First-principles data

Formula, System, Method, Remark, ¹⁷O QCC (C_Q) [MHz]
a-InGaZnO4 model prepared by cooling at 3 K/ps, "O atom (bonded to 1 In, 1 Ga and 1 Zn; 2.80 Å from the defect) at an O vacancy holding two H (charge 0; as two H on metals; the missing O was bonded to 1 In, 1 Ga and 2 Zn; nearest metals Ga at 1.9 Å, Zn at 2.2 Å, In at 2.4 Å, Zn at 2.5 Å and Ga at 3.5 Å)", LAK on r2SCAN geometries, such values missed their lab check; a learned potential made the glass, 4.81